Calculated properties

Q: What does r2SCAN molecular dynamics give for the recoil ejection of SiH from the surface of 4H-SiC(0001), with one H on each top Si atom (kick 25° from the outward normal at a random open azimuth to the group SiH as a whole, which has 3 Si-C bonds to the surface and whose Si lies 1.49 Å below the highest atom, 0.98 nm² cell at 0 K, one trajectory after a recoil of 14.91 eV)?
A: The maximum substrate atom displacement at the moment of SiH escape is 0.39 angstrom.